Computed values

Mn2Ga5 [P4/mbm], (110) surface, MnGa2 termination above 2 Ga by DFT (r2SCAN) -> γ_surf 1.08 J/m²
Si, migration of the Ta interstitial, diamond-cubic, q=0, unpaired electrons: 1 by hybrid DFT (HSE06) (remark: If the spin changes on the way, to 3 unpaired electrons, the barrier in r2SCAN could be as low as 2.43 eV; If the spin changes on the way, to 3 unpaired electrons, the barrier in HSE06 could be as low as 2.36 eV) -> 3D migration barrier 2.58 eV
MgAl2TiO6 [R3], Li on the Mg site (LiMg), in the growth regime where the defect forms most readily by r2SCAN with HSE06 band edges (remark: further charges may be stable) -> formation energy (E_F = E_g/2) 0.63 eV
Ca2AgBiS4 [Fmm2], Ag-on-Ca antisite defect (AgCa) by r2SCAN with HSE06 band edges (remark: further charges may be stable) -> ε(0/−) − E_v 0.19 eV, E_c − ε(0/−) 1.12 eV
C15 NaAu2, (110) surface, half a layer of Au termination above NaAu by DFT (r2SCAN) -> work function 4.01 eV
PdZnF6 [R-3], terbium-for-palladium substitution, in the growth environment that most promotes this defect by r2SCAN with HSE06 band edges (remark: further charges may be stable) -> defect formation energy at the valence band maximum (q = 0) 3.04 eV, defect formation energy at the valence band maximum (q = -1) 4.17 eV
CsNiI3 [P63/mmc], (10-11) surface, ending in half a plane of I over CsI, from the bulk band edges by hybrid DFT (HSE06) -> EA 3.79 eV
CaPdSi [P2_1/c], (010) surface, CaPdSi termination above CaPdSi by DFT (r2SCAN) -> scalar surface stress ½ Tr f (positive if tensile) 1.0 N/m
Zn2SnSiP4 [I-4], Al on the Sn site (AlSn) by hybrid DFT (HSE06) -> ε(0/−) − E_v 0.04 eV, E_c − ε(0/−) 1.91 eV
Bi2TeS2 [R3m], Eu on the Bi site (EuBi), Wyckoff position 3a (0, 0, 0.21) by r2SCAN+rVV10 with HSE06 band edges -> ε(0/−) − E_v 0.65 eV, E_c − ε(0/−) 0.51 eV
LuCuS2 [P3m1], (20-21) surface, ending in S over Lu, from the bulk band edges by DFT (r2SCAN) -> ionization potential (IP) 5.23 eV
Sr2InTaO6 [I4/m], Ti on the Ta site (TiTa) by r2SCAN with HSE06 band edges (remark: further charges may be stable; The perfect crystal gains by a distortion that a defect or a carrier set off in another calculation, so it is probably unstable at 0 K, and these numbers are for the undistorted form) -> number of unpaired electrons (q = +1) 0.00, number of unpaired electrons (q = 0) 1, number of unpaired electrons (q = -1) 0.00, number of unpaired electrons (q = -2) 1
RbCrO3Cl [P2_1/c], (100) surface, Cl termination above CrO, from the bulk band edges by hybrid DFT (HSE06) -> EA 4.33 eV
KTaP2O6(P2O7) [P2_12_12_1], K self-interstitial (K(i)) by r2SCAN with HSE06 band edges (remark: further charges may be stable) -> ε(+/0) − E_v 4.06 eV, E_c − ε(+/0) 1.37 eV
K3NbS4 [Pnma], (001) surface, KS termination above 2 S, Nb and 2 K by r2SCAN+rVV10 -> γ_surf 0.43 J/m²
InAlN2 [Pna2_1], (110) surface, In termination above N, from the bulk band edges by hybrid DFT (HSE06) -> EA 3.38 eV
Ti2GaC MAX phase [P63/mmc], (10-11) surface, ending in half a plane of C over Ga by DFT (r2SCAN) -> scalar surface stress ½ Tr f (positive if tensile) 0.9 N/m
Ga2GeTe [I-42d], interstitial H, in the growth that favours it most by r2SCAN+rVV10 with HSE06 band edges -> formation energy (E_F = E_g/2) 1.62 eV
GaRhO3 [R-3c], random alloy by DFT (r2SCAN) -> alloy mixing energy E_mix 23.8 meV atom⁻¹, regular solution parameter Ω 0.238 eV per shared site, calculated density 7.22 g/cm3, V/V_Vegard − 1 0.5 %
Cu3PSe2S2 [Pmn2_1], (100) surface, S termination above 2 Cu, from the bulk band edges by hybrid DFT (HSE06) -> EA 4.75 eV
Ca2CoSi [R3m] by r2SCAN+rVV10 -> stacking period per layer in the parent crystal 7.58 Å, shortest distance between atoms in adjacent layers 4.28 Å
La0.9Y0.1NbO4 [C2/c], random alloy by hybrid DFT (HSE06) -> calculated energy gap 5.35 eV
inverse spinel NiGa2O4 [P4_122], (100) surface, half a layer of O termination above half a layer of Ga2O2 and NiGa3O4, from the bulk band edges by r2SCAN+U -> ionization potential (IP) 7.17 eV
CrVMoO7 [P-1], (010) surface, O termination above CrO2 by r2SCAN+U -> atom-projected moment m of the Cr atoms closest to the surface 2.26 μB
BaLu2O4 [Pnma], Ce on Lu's site, site 4c at 0.07 0.25 0.39, in the growth that favours it most by r2SCAN with HSE06 band edges (remark: further charges may be stable) -> formation energy (E_F = E_g/2) -0.66 eV
RbGdTe4 [P4/nbm], (101) surface, Te termination above Te, from the bulk band edges by r2SCAN+rVV10 -> EA 3.72 eV
Al2O3, diffusion of the Mg(Al)-v(Al) complex, θ-phase, q=-4 by hybrid DFT (HSE06) (remark: this method missed its lab check) -> diffusion barrier along [0 1 0] 2.59 eV
cubic diamond (C), substitutional Ag impurity (AgC) by r2SCAN with HSE06 band edges -> ε(−/2−) − E_v 4.54 eV, E_c − ε(−/2−) 0.76 eV
InGaZnO4 [P2/m], Al-Mg pair (AlZn–MgZn), chemically ordered alloy by hybrid DFT (HSE06) -> net spin magnetic moment m_s at defect charge +1 0 μB
Pb2B2O5 [P1], C on the O site (CO), Wyckoff position 1a (0.9, 0.43, 0.41) by r2SCAN with HSE06 band edges (remark: further charges may be stable) -> number of unpaired electrons (q = +4) 0.00, number of unpaired electrons (q = +3) 1, number of unpaired electrons (q = +1) 1, number of unpaired electrons (q = 0) 0.00, number of unpaired electrons (q = -2) 0.00
PrMn2Si2 [I4/mmm], (103) surface, Mn termination above Si by DFT (r2SCAN) -> outward displacement of the outermost Mn atoms relative to the slab centre -0.16 Å
4H-SiC, Be-Ga pair (BeSi–GaSi) by hybrid DFT (HSE06) -> net spin magnetic moment m_s at defect charge -2 1 μB, net spin magnetic moment m_s at defect charge -3 0 μB